Q: What does rev-vdW-DF2 give for cyclo-CCCH₂CH₂CHCHCH₂CH₂_ads at the Ru(0001) surface?
A: The shortest bond from adsorbate C to surface Ru is 2.02 Å, the shortest bond from adsorbate H to surface Ru is 1.90 Å, the longest C-C bond length within the adsorbate is 1.55 Å and the longest C-H bond length within the adsorbate is 1.17 Å.